When the initial uptake of bis(ethylcyclopentadienyl)ruthenium after the inhibitor pyridine (100 Pa; a full layer wherever it stays) on bare Mo(110) versus methylated amorphous SiO₂ (a model of SiOCH), with 2.8 Si-CH₃ and 1.4 OH per nm² (precursor at 10 Pa) is calculated with transition-state theory on optB88-vdW//r²SCAN+rVV10 (no better than guessing on published processes) (remark: r2SCAN+rVV10 missed its lab check on sticking probabilities; first steps on ideal surfaces, not a film's selectivity; one patch of a glass that a learned potential made; the limits are for a further step that takes 1 s or no time; the slab may have a lower form; this approach missed its lab check on selectivity; uptake on Mo(110) may be too high; uptake on SiOCH may be too high), the lower bound on the base-10 logarithm of the uptake rate on Mo(110) relative to SiOCH at 150 °C is -1.8 and the upper limit of log10 of the uptake rate on Mo(110) over that on SiOCH at 150 °C is 1.9.